Task: estimate the r2SCAN+rVV10 result for the (0001) face of K2CsP [P63mc, #186] (another cut) (remark: may be polar).
Answer: surface energy per unit area 0.38 J/m2

Q: What does r²SCAN give for Ga5Co6Ti [Cmmm, #65]?
A: The volume per atom is 11.9 Å³ per atom.